Calculated properties

Within r2SCAN meta-GGA, an O atom (bonded to 2 Ga and 1 Zn; 2.80 Å from the defect) at an O vacancy (charge 0; the missing O was bonded to 3 Ga; nearest metals Ga at 1.5 Å, Ga at 1.6 Å, Ga at 2.2 Å, Ga at 3.1 Å and Zn at 3.5 Å) in amorphous Ga-Zn-O with Ga:Zn = 5:1 (remark: such values missed their lab check; a learned potential made the glass) is found to have a quadrupole coupling C_Q of ¹⁷O of 5.42 MHz and a field-gradient asymmetry η of 0.35.
An O atom (bonded to 4 In; 3.38 Å from the defect) at interstitial H (charge +1; as a hydroxyl; nearest metals In at 2.7 Å, In at 2.7 Å, In at 2.7 Å, In at 3.2 Å and In at 3.8 Å) in amorphous In2O3 (a-In2O3) was studied in r2SCAN meta-GGA (remark: such values missed their lab check; a learned potential made the glass; the structure isn't a minimum in HSE06), where its quadrupole coupling C_Q of ¹⁷O equals -1.74 MHz and its field-gradient asymmetry η equals 0.56.
Within LAK on r2SCAN geometries, an O atom (bonded to 1 Ga and 2 Zn; 1.69 Å from the defect) at interstitial H (charge -1; as a hydroxyl; nearest metals Zn at 2.6 Å, Ga at 2.6 Å, Zn at 2.7 Å, Zn at 2.8 Å and Ga at 2.9 Å) in amorphous Ga-Zn-O with Ga:Zn = 1:1 (remark: such values missed their lab check; a learned potential made the glass; metals trap two of the electrons; the sign means little, as η is near 1) is found to have a quadrupole coupling C_Q of ¹⁷O of -3.04 MHz.
Within HSE06 on r2SCAN geometries, an O atom (bonded to 2 Ga and 2 Zn; 3.68 Å from the defect) at interstitial H (charge -1; as a hydroxyl; nearest metals Zn at 2.3 Å, Zn at 2.4 Å, In at 3.0 Å, Ga at 3.0 Å and In at 3.0 Å) in melt-quenched amorphous InGaZnO4 (quench rate 270 K/ps) (remark: such values missed their lab check; a learned potential made the glass; metals trap two of the electrons, and in HSE06 such forms are almost never as stable as charge +1) is found to have a quadrupole coupling C_Q of ¹⁷O of -3.17 MHz.
An O atom (bonded to 1 In and 2 Ga; 2.78 Å from the defect) at interstitial H (charge -1; as H on metal; nearest metals Ga at 1.6 Å, In at 2.0 Å, Ga at 2.7 Å, In at 2.7 Å and Ga at 3.3 Å) in amorphous In-Ga oxide (In:Ga = 1:1) was studied in LAK on r2SCAN geometries (remark: such values missed their lab check; a learned potential made the glass; usually not the lowest form at this charge), where its quadrupole coupling C_Q of ¹⁷O equals 4.69 MHz.
Within r2SCAN meta-GGA, an O atom (bonded to 2 Ga and 1 Zn; 2.26 Å from the defect) at interstitial H (charge +1; as a hydroxyl; nearest metals Ga at 2.4 Å, Ga at 2.6 Å, In at 2.6 Å, Zn at 2.8 Å and In at 3.3 Å) in amorphous phase of In-Ga-Zn-O with 1:4:1 cation stoichiometry (remark: such values missed their lab check; a learned potential made the glass; includes a lasting rearrangement of the glass) is found to have a quadrupole coupling C_Q of ¹⁷O of 3.67 MHz and a field-gradient asymmetry η of 0.72.
Within r2SCAN meta-GGA, an O atom (bonded to 4 In at 2.15 to 2.18 Å) in amorphous In-Ga-Zn oxide (In:Ga:Zn = 4:1:1) (defect-free, quenched sample 6) (remark: such values missed their lab check; a learned potential made the glass) is found to have a quadrupole coupling C_Q of ¹⁷O of 2.34 MHz and a field-gradient asymmetry η of 0.78.
Within HSE06 on r2SCAN geometries, an O atom (bonded to 2 In and 2 Zn at 1.91 to 2.20 Å) in amorphous phase of In-Ga-Zn-O with 2:1:2 cation stoichiometry (pristine, quenched model 7) (remark: such values missed their lab check; a learned potential made the glass) is found to have a quadrupole coupling C_Q of ¹⁷O of -2.22 MHz.